Simulation summary

r²SCAN+rVV10 gives rock-salt MgO with 2 B for Mg and 2 N for O in 16 formula units (lowest arrangement found, stress-free, space group Cc) (remark: not checked against measurements; the rock-salt cell is probably only metastable) a N character of the CBM of 0.11.